formula; space group; system; method; remark; result
Ba2CrNbO6; Fm-3m, no. 225; -; TM; not the ground state; largest spin moment on one atom 2.688 μB
LiBa3Ta2O9; P-3m1; -; r²SCAN; -; "lattice constant a 5.806 Å; lattice constant c 7.199 Å"
PuIr2Si2 (100); P4/nmm, no. 129; 4.1 Å thick film; GGA-PBEsol; "not the ground state; doubtful: the result may have an error that comes from the set-up or the analysis"; largest spin moment on one atom 4.854 μB
Cr3Si-type Nb3Al; -; point defect Ag_Nb, substituted fraction x = 1/24; r²SCAN; -; substitution energy 0.35 eV
Rh2Ni3 (10-11); R-3m, no. 166; 4.5 Å thick film; GGA-PBEsol; -; "mean distance to the nearest neighbour 2.413 Å; distance between the film's outermost nuclei 3.623 Å; shortest distance between two atoms 2.365 Å"
Ni3O4; Cmmm, no. 65; neutral point defect Vac_Ni (site 2 of 2), 28-atom supercell, O-rich conditions; r²SCAN; doubtful: the cells may be in different spin or electronic states, so their differences needn't come from the stated change; formation energy -5.74 eV
Ag8Sn; I4/mmm, no. 139; -; r²SCAN; doubtful; density of states within about 0.2 eV of the Fermi level 0.220 states/eV per atom
Hf3MoC2N2; C2, no. 5; -; r²SCAN; -; density of states within about 0.4 eV of the Fermi level 0.309 states/eV per atom
AcScO3; Imma, no. 74; point defect Zr_Ac, substituted fraction x = 1/8; r²SCAN+D3(BJ)-ATM; doubtful: differences from other cells or methods may come from unequal k-meshes, smearings or other settings; largest spin moment on one atom 0.466 μB
Rb2TiF5; Immm; -; HSE; -; largest spin moment on one atom 0.785 μB
Sr2Au3Ga6; P31m, no. 157; neutral point defect Au_i, supercell of 33 atoms; GGA-PBEsol; -; density of states within about 0.4 eV of the Fermi level 0.403 states/eV per atom
Ti2TaNbO8; Cm, no. 8; point defect N_O (site 1 of 8), substituted fraction x = 1/32; GGA-PBEsol; -; density of states within about 0.4 eV of the Fermi level 0.429 states/eV per atom
La3Pd4; R-3, no. 148; neutral point defect Vac_Pd (site 1 of 3), 28-atom supercell, Pd-rich conditions; r²SCAN; -; formation energy 1.44 eV
LiLa2FeO6; R-3, no. 148; point defect Be_Fe, substituted fraction x = 1/4; GGA-PBEsol; "not the ground state; doubtful: the cell isn't fully relaxed"; substitution energy 3.08 eV
LaRuPdSi2 (100); I-4m2, no. 119; 10.3 Å thick film; r²SCAN+SOC; -; density of states within about 0.2 eV of the Fermi level 0.469 states/eV per atom
WMoNi2; P4/mmm, no. 123; -; BEEF-vdW; -; density of states within about 0.4 eV of the Fermi level 0.965 states/eV per atom
NiAl2O4; I41/amd, no. 141; point defect Ti_Ni, substituted fraction x = 1/4; GGA-PBEsol; doubtful; "spin polarisation near the Fermi level -92.92 %; net spin moment of the cell 4 μB"
SrMg2PtIn (100); I4mm, no. 107; 10.9 Å thick film; GGA-PBEsol; -; density of states within about 0.2 eV of the Fermi level 0.557 states/eV per atom
MgRuNiGa; F-43m, no. 216; -; optB86b-vdW; -; "density of states within about 0.2 eV of the Fermi level 0.411 states/eV per atom; mean Fermi velocity 5.414 10⁵ m/s"
BaHgSnS4; Ama2, no. 40; -; r²SCAN; -; "lattice constant a 10.95 Å; lattice constant b 10.93 Å; lattice constant c 6.694 Å"
CaPtZnAl2; I4mm; -; SevenNet-l3i5 (machine-learned potential); -; "shear modulus (Hill average) 20.33 GPa; Young's modulus (Hill average) 56.07 GPa; elastic constant C11 94.11 GPa; elastic constant C12 54.90 GPa; elastic constant C13 75.87 GPa; elastic constant C33 120.4 GPa"
Ge7C; P-43m, no. 215; neutral point defect Vac_Ge (next to 4 Ge), 32-atom supercell, C-rich conditions; GGA-PBEsol; -; formation energy 1.54 eV
AsNbO4; P21, no. 4; neutral point defect Vac_As, supercell of 24 atoms; HISS; -; "calculated gap between filled and empty levels 2.512 eV; net spin moment of the cell 1 μB; largest spin moment on one atom 0.172 μB"
Ti3RuZn2; P4/mmm, no. 123; -; WC; doubtful: it includes the strain energy of another functional's geometry; formation energy -0.39 eV/atom